DFT results

Task: estimate the HSE result for PdCoSrO6 [#163].
Answer: largest spin moment on one atom 1.156 μB

Q: What does optPBE-vdW give for Cr3K2CsTe6 [#12] (ferromagnetic order)?
A: The largest spin moment on one atom is 3.117 μB.